At the r2SCAN meta-GGA level, fcc Cu(110) with a H coverage of 8.3 atoms/nm², randomly deposited and annealed (mean of 2 realizations, slab cross-section 108 Å²) (remark: the samples are probably one ordered structure) shows an average Cu-H bonding distance, added atoms to substrate atoms of 1.73 Å.